Computed values

revTPSS gives Rb2Ag2HfSe4 (C222, no. 21) a hole mass (harmonic mean over directions) of 0.749 m_e. r2SCAN gives Co2Cu3Ni3 (Pm) a formation energy of 0.07 eV/atom.